DFT results

TaZrLi(101̄0) surface (No. 194), 16.5 Å thick film by optB86b-vdW (remark: doubtful: it includes the strain energy of another functional's geometry) -> surface energy γ 1.45 J/m2
ThRu2Ge2 (I4/mmm) by DFT-PBEsol -> D(E) averaged from about 0.2 eV below to about 0.2 eV above E_F 0.494 states/eV per atom
2H-zinc selenide(101̄0) surface, 10.3 Å thick film by DFT-PBEsol -> nearest-neighbor distance averaged over all atoms 2.390 Å, film thickness t from the outermost nuclear positions 8.463 Å, closest atom–atom distance 2.324 Å
InTe (P63/mmc), As substituting for Te, 1 in 16 by r²SCAN+D3(BJ) (remark: doubtful) -> substitutional energy 1.02 eV
In₂SbBi (No. 99) by PBE+D3 -> D(E) averaged from about 0.4 eV below to about 0.4 eV above E_F 0.347 states/eV per atom
ThCr2Si2-type Pd₂LaAs₂(100) surface, 4.3 Å thick film by MACE-MPA-0 (machine-learned potential) -> surface energy γ 0.91 J/m2
FeNi₃(100) surface (No. 59), 4.0 Å thick film by DFT-r2SCAN -> magnetic moment 1.31 μB per atom
zinc-blende CdTe (F-43m), Sb substituting for Te, 1 in 16 by DFT-PBEsol (remark: doubtful: it includes the strain energy of another functional's geometry) -> substitutional energy 1.55 eV
rutile VO2 (P42/mnm), (001) surface, 4.3 Å film by DFT (LDA) (remark: doubtful: it includes the strain energy of another functional's geometry) -> surface energy γ 1.89 J/m2
ZnSiN2 (R3m) by PET-OMat-S (machine-learned potential) -> mean atomic volume 10.8 A^3/atom
BiSbTe₃ (No. 160), free-standing 2D crystal, 2 layers thick by DFT (LDA) -> computed minimum direct band gap 0.543 eV
Al₃MgB₈ (No. 47), neutral aluminum vacancy (VAl) (site 1 of 2), 48-site supercell, all Δμ = 0 relative to the elemental phases by PET-OMat-S (machine-learned potential) -> defect formation energy 0.48 eV
AlSc₃YN₅ (No. 8), nitrogen-site silicon (SiN) (next to 4 Sc and 2 Y), substitution level 1/15 by DFT-r2SCAN -> substitutional energy 7.68 eV
AuLiI₄ (No. 14), free-standing 2D crystal, 1-layer by HSE06@PBE -> E_vac − E_CBM 5.13 eV
monoclinic zirconia(001) surface, 5.2 Å thick film by HSE06@PBE -> IP 8.32 eV
CrGeTe₂(100) surface (No. 58), 13.6 Å thick film by DFT (LDA) -> D(E) averaged from about 0.2 eV below to about 0.2 eV above E_F 0.281 states/eV per atom, spin polarization around the Fermi energy 99.33 %, maximum local spin moment 3.807 μ_B
Ti₂SeS(112̄0) surface (No. 187), 6.6 Å thick film by DFT-PBEsol -> E_vac − E_F 3.95 eV
rock-salt thorium monoantimonide(001) surface, 12.6 Å thick film by r²SCAN+rVV10 -> D(E) averaged from about 0.2 eV below to about 0.2 eV above E_F 0.733 states/eV per atom
In₃PAsSb (No. 44) by PET-MAD-S 1.6 (machine-learned potential) (remark: without LO-TO splitting) -> highest phonon wavenumber at q = 0 (without LO–TO splitting) 288 cm-1
Ga₂InAs₂Sb(112̄0) surface (No. 156), 4.3 Å thick film by DFT (LDA) -> E_vac − E_CBM 4.00 eV
GaTi₂(101̄0) surface (No. 194), 3.9 Å thick film by PET-OMat-S (machine-learned potential) -> surface energy γ 1.97 J/m2
FeMnSSe (No. 25) by rVV10 (remark: doubtful) -> ΔE_f -0.40 eV per atom
SnHfO₄ (No. 12) by DFT-PBE -> closest atom–atom distance 2.047 Å
Ga₅NP₃As (No. 44) by r²SCAN0 -> computed minimum direct band gap 2.142 eV